* gaseous MoMe2⁺, cation of: dimethylmolybdenum: ωB97M-V//ωB97X-D3(BJ) ground-state spin multiplicity 4
* single H2O inserted into amorphous In-Ga-Zn oxide (4:1:1 cation ratio) as an intact molecule or an OH pair, at a site beside a void where it rests at charge 0 as two hydroxyls, with O bonded to Ga at 1.86 Å, In at 2.19 Å, and O bonded to Zn at 2.10 Å, In at 2.25 Å, In at 2.27 Å, Fermi level at the conduction band minimum, against water vapour: DD-PBE0 (remark: a learned potential made the glass; not checked against measurements, and a related check on crystals missed; without dispersion; one site in one model) formation energy (charge 0) -0.77 eV
* PH3 adsorbed on bare Ru(0001), coverage 0.99 per nm², intact: vdW-DF2 (remark: the same calculation in r2SCAN+rVV10 missed its lab check; at best metastable, as a reacted form is lower in r2SCAN+rVV10) adsorption energy (negative if bound) -1.14 eV
* bare (110)-oriented molybdenum surface, surface Mo atom (bonded to 10 Mo, and to F of the adsorbate; level with the adsorbate-free surface's top heavy atom; one of 4 alike) beside reacted F2 (split into 2 × F (on Mo)), coverage 0.89 per nm²: RPBE ΔSCF on r2SCAN+rVV10 geometries (remark: its lab check passed, but had no case like this; other products may be lower) core-level Mo 3d5/2 binding energy (from the Fermi level, calibrated to one measured line) 227.85 eV, core-level Mo 3d5/2 binding-energy shift (relative to the substrate's own line) -0.05 eV
* Ag2ScAl (space group #225): RPBE (remark: not checked against measurements) ballistic conductance per area (across the (001) plane) 0.504 ×10¹⁵ S/m², ballistic conductance per area (across the (110) plane) 0.516 ×10¹⁵ S/m², ballistic conductance per area (across the (111) plane) 0.552 ×10¹⁵ S/m², ballistic conductance per area (mean over all planes) 0.526 ×10¹⁵ S/m²
* ZnSe (space group F-43m), 30° Shockley partial, Burgers vector 1/6⟨112⟩, line along ⟨110⟩, glide plane (111), lowest core structure found, dipole array with cores 19 Å apart: r²SCAN (remark: the same calculation in HSE06 missed its lab check) highest filled level above the bulk valence band (over both cores, with a bulk gap of 1.88 eV) 0.57 eV, lowest empty level above the bulk valence band (over both cores, with a bulk gap of 1.88 eV) 1.77 eV
* hydrogenated amorphous carbon (a-C:H) with 36% H (modelled as C96H54), reaction C=C + H2O → C(OH)-CH of one molecule with one C=C bond, mean over 3 typical bonds: r2SCAN on r2SCAN+rVV10 geometries (remark: the same calculation in r2SCAN+rVV10 missed its lab check on reaction energies; the glass is a bond-switching model) reaction energy (from the free gas and the empty glass, negative if favourable) 0.79 eV
* zircon-type hafnium orthosilicate, substitutional N impurity at the O site, charge 0, spin 1/2, about Cs symmetry, nucleus: Si with 3 O at 1.62 Å and 1 N at 1.71 Å, 1.71 Å from the atom with the most spin: r2SCAN on HSE06 geometries (remark: the isotropic part lacks core polarization) isotropic ²⁹Si hyperfine coupling a 36.1 MHz, axial ²⁹Si hyperfine coupling b (A∥ = a + 2b) 0.96 MHz
* tetragonal (P42/nmc) ZrO2 with Y on 3.12% of the cation sites and Ta on 3.12% of the cation sites, stress-free, one quasi-random Zr30YTaO64 cell: r2SCAN+rVV10 volume per cation site 33.67 Å³
* sapphire (aluminium oxide), O–C complex (O_i–C_Al), charge +1, C1 symmetry: HSE06 at r2SCAN's lattice mean distance from C to 4 O neighbours (for the defect's C) 1.392 Å, bond length O-C (the 2nd shortest at the defect) 1.391 Å
* InGaZnO4 (space group P2/m), vacancy of Zn next to interstitial H, Ga and Zn ordered in rows, charge 0, spin 1/2, about C1 symmetry, nucleus: O with 1 Ga at 1.94 Å and 3 In at 2.21 to 2.23 Å, 2.67 Å from the atom with the most spin: HSE06 (remark: this charge is never the stable one) net p spin on the atom (in its PAW sphere) 0.035 electrons
* a-Ga-Zn-O (cation ratio Ga:Zn = 5:1), Ga atom (neighbours O at 1.82, 1.84, 1.85 and 1.88 Å; nearest metal Zn at 2.91 Å; 4.97 Å from the defect) at an O vacancy holding two H (charge +1; as one H on metal and a hydroxyl; the missing O was bonded to 3 Ga; nearest metals Ga at 1.8 Å, Ga at 1.9 Å, Ga at 2.3 Å, Zn at 2.8 Å and Ga at 3.0 Å): LAK on r2SCAN geometries (remark: not checked against measurements; a learned potential made the glass; the isotropic part lacks core polarization; this form is never the stable one in HSE06) isotropic ⁶⁹Ga hyperfine coupling 94.0 MHz, principal ⁶⁹Ga hyperfine value (smallest in size) 91.0 MHz, principal ⁶⁹Ga hyperfine value (middle in size) 91.0 MHz, principal ⁶⁹Ga hyperfine value (largest in size) 99.0 MHz
* Ba-alloyed SrHfO3 perovskite with 6 Ba on the Sr sublattice per 8 formula units, one quasi-random cell, stress-free, space group P2/m: PBEsol (remark: not checked against measurements; its symmetry isn't settled) lowest zone-center optical phonon (40-atom cell, no LO-TO splitting) 3 cm-1, highest zone-center optical phonon (40-atom cell, no LO-TO splitting) 819 cm-1
* β-Si3N4 (space group P63/m), O on N's site, in its lowest form at each charge: HSE06 (remark: not checked against measurements) relaxation volume (charge +1, Fermi level at the valence band top) -1.2 Å³, relaxation volume (charge +1, Fermi level at the conduction band bottom) 1.1 Å³, slope of the formation energy with tensile biaxial strain in the (001) plane (charge +1, Fermi level at the valence band top) 31 meV/%, slope of the formation energy with tensile strain under uniaxial stress along [100] (charge +1, Fermi level at the valence band top) 9 meV/%
* the gas-phase ion-pair formation e⁻ + Mo(NtBu)(NH2) → Mo(NH2)⁻ + NtBu⁺ (rearranged) + e⁻: PBE0-D3(BJ)//ωB97X-D3(BJ) (remark: not checked against measurements) thermochemical threshold energy at 0 K 10.04 eV
* SiH2OCH3(ads) → SiHOCH3(ads) + H(ads) on Si-terminated TaSi2(10-12): harmonic transition-state theory on RPBE//rev-vdW-DF2 (remark: the surface itself rearranges) log10 of the forward rate constant in s⁻¹ (200 °C) 9.8, log10 of the forward rate constant in s⁻¹ (300 °C) 10.4, log10 of the forward rate constant in s⁻¹ (400 °C) 10.9, log10 of the backward rate constant in s⁻¹ (300 °C, per site at unit coverages) 8.0